crystal, space group, method, result
TiFeIr4Zn2, P4/mmm, r²SCAN, plasma frequency 3.61 eV; rms Fermi velocity 6.26 ×10⁵ m/s; resistivity times mean free path 24.4 ×10⁻¹⁶ Ω m²; lowest plasma frequency 3.59 eV; highest plasma frequency 3.62 eV; resistivity times mean free path along best axis 24.3 ×10⁻¹⁶ Ω m²
Y3ScAu2, Pmc2_1, r²SCAN, plasma frequency 2.17 eV; rms Fermi velocity 2.34 ×10⁵ m/s; resistivity times mean free path 27.0 ×10⁻¹⁶ Ω m²; lowest plasma frequency 1.93 eV; highest plasma frequency 2.36 eV; resistivity times mean free path along best axis 24.9 ×10⁻¹⁶ Ω m²
SrAgSn2, Cmcm, r²SCAN, plasma frequency 4.56 eV; rms Fermi velocity 8.41 ×10⁵ m/s; resistivity times mean free path 20.9 ×10⁻¹⁶ Ω m²; lowest plasma frequency 2.08 eV; highest plasma frequency 5.48 eV; resistivity times mean free path along best axis 14.8 ×10⁻¹⁶ Ω m²
Ca2LaZn4Si4, Immm, r²SCAN, plasma frequency 3.22 eV; rms Fermi velocity 4.37 ×10⁵ m/s; resistivity times mean free path 24.2 ×10⁻¹⁶ Ω m²; lowest plasma frequency 2.07 eV; highest plasma frequency 3.87 eV; resistivity times mean free path along best axis 16.8 ×10⁻¹⁶ Ω m²
Bi6ZrO12, R-3, r²SCAN, plasma frequency 1.05 eV; rms Fermi velocity 1.41 ×10⁵ m/s; resistivity times mean free path 67.2 ×10⁻¹⁶ Ω m²; lowest plasma frequency 0.56 eV; highest plasma frequency 1.23 eV; resistivity times mean free path along best axis 50.5 ×10⁻¹⁶ Ω m²
Ta2Mo, P4/mmm, r²SCAN, plasma frequency 6.72 eV; rms Fermi velocity 5.92 ×10⁵ m/s; resistivity times mean free path 7.03 ×10⁻¹⁶ Ω m²; lowest plasma frequency 4.81 eV; highest plasma frequency 7.50 eV; resistivity times mean free path along best axis 5.60 ×10⁻¹⁶ Ω m²
ScZrAu, Pnma, r²SCAN, plasma frequency 1.06 eV; rms Fermi velocity 1.80 ×10⁵ m/s; resistivity times mean free path 92.5 ×10⁻¹⁶ Ω m²; lowest plasma frequency 0.89 eV; highest plasma frequency 1.15 eV; resistivity times mean free path along best axis 81.7 ×10⁻¹⁶ Ω m²
LaYAl, I4mm, r²SCAN, plasma frequency 3.05 eV; rms Fermi velocity 3.92 ×10⁵ m/s; resistivity times mean free path 21.9 ×10⁻¹⁶ Ω m²; lowest plasma frequency 2.40 eV; highest plasma frequency 3.33 eV; resistivity times mean free path along best axis 19.0 ×10⁻¹⁶ Ω m²
La3Zr, I4/mmm, r²SCAN, plasma frequency 4.00 eV; rms Fermi velocity 3.92 ×10⁵ m/s; resistivity times mean free path 12.9 ×10⁻¹⁶ Ω m²; lowest plasma frequency 3.93 eV; highest plasma frequency 4.12 eV; resistivity times mean free path along best axis 12.9 ×10⁻¹⁶ Ω m²
Ba2Zn2SnSi, P-6m2, r²SCAN, plasma frequency 2.04 eV; rms Fermi velocity 4.71 ×10⁵ m/s; resistivity times mean free path 59.3 ×10⁻¹⁶ Ω m²; lowest plasma frequency 1.12 eV; highest plasma frequency 2.37 eV; resistivity times mean free path along best axis 45.9 ×10⁻¹⁶ Ω m²
Zr10AuBi6, P-31m, r²SCAN, plasma frequency 2.28 eV; rms Fermi velocity 2.65 ×10⁵ m/s; resistivity times mean free path 27.7 ×10⁻¹⁶ Ω m²; lowest plasma frequency 1.87 eV; highest plasma frequency 2.93 eV; resistivity times mean free path along best axis 18.1 ×10⁻¹⁶ Ω m²
HfZrTiNi2Pd2As4, Pm, r²SCAN, plasma frequency 0.86 eV; rms Fermi velocity 2.33 ×10⁵ m/s; resistivity times mean free path 163 ×10⁻¹⁶ Ω m²; lowest plasma frequency 0.68 eV; highest plasma frequency 1.04 eV; resistivity times mean free path along best axis 110 ×10⁻¹⁶ Ω m²
Ag3Sc3AlSe8, R-3m, r²SCAN, plasma frequency 2.31 eV; rms Fermi velocity 4.08 ×10⁵ m/s; resistivity times mean free path 40.1 ×10⁻¹⁶ Ω m²; lowest plasma frequency 2.22 eV; highest plasma frequency 2.35 eV; resistivity times mean free path along best axis 38.6 ×10⁻¹⁶ Ω m²
CuIr5S8, F-43m, r²SCAN, plasma frequency 1.24 eV; rms Fermi velocity 1.62 ×10⁵ m/s; resistivity times mean free path 57.2 ×10⁻¹⁶ Ω m²; spin polarisation of current 100 %
YCu4, I4/mmm, r²SCAN, plasma frequency 5.96 eV; rms Fermi velocity 7.32 ×10⁵ m/s; resistivity times mean free path 10.6 ×10⁻¹⁶ Ω m²; lowest plasma frequency 4.87 eV; highest plasma frequency 6.43 eV; resistivity times mean free path along best axis 9.25 ×10⁻¹⁶ Ω m²
Ca2CoC4, Ibam, r²SCAN, plasma frequency 0.87 eV; rms Fermi velocity 2.06 ×10⁵ m/s; resistivity times mean free path 143 ×10⁻¹⁶ Ω m²; lowest plasma frequency 0.39 eV; highest plasma frequency 1.37 eV; resistivity times mean free path along best axis 60.3 ×10⁻¹⁶ Ω m²